Formula; Symmetry; System; Functional; Remark; Surface energy [J/m²]
La3Y2Al3O12 (211); Ia-3d, No. 230; -; DFT-PBEsol; may be polar; 1.63
BaLaCuThS5 (101); Fmmm, No. 69; -; DFT (r2SCAN); -; 0.60
Zn8Be8Ge15RuN32 (121); P-4, No. 81; -; DFT (r2SCAN); may be polar; 2.39
TiVN2 (10-14); R-3m, No. 166; -; DFT (r2SCAN); -; 1.23
Ca4V2O9 (10-1); P-1, No. 2; -; r²SCAN+U; -; 0.46
Na2Sr10Zn12O22(O2); P1, No. 1; (1-10) facet; DFT (r2SCAN); may be polar; 0.93
Cs2Sc4O7 (001); Cmc21, No. 36; -; r²SCAN+rVV10; -; 0.45
La2Ti2Si2O11 (001); P21/c, No. 14; -; DFT (r2SCAN); -; 1.05
Li7GaNb8O16; P-3m1; (10-13) surface; DFT (r2SCAN); perhaps lowered by a distortion; 1.31
CaSi2Se5 (001); Cmce, No. 64; -; DFT (r2SCAN); -; 0.12
B2 VRu (111); Pm-3m, No. 221; -; DFT (r2SCAN); -; 2.79
Si15C12N4; I-43m; (100) surface; DFT (r2SCAN); may be polar; 3.51
Ca5La2Ti8O24 (101); Pm, No. 6; -; DFT (r2SCAN); -; 1.20
monoclinic strontium carbide (10-1); -; -; r²SCAN+rVV10; -; 0.52
Mg10Ni3O16 (010); Cm, No. 8; spin-unpolarized; DFT (r2SCAN); -; 2.20
LiHg2InS4 (102); I-4, No. 82; -; r²SCAN+rVV10; -; 0.52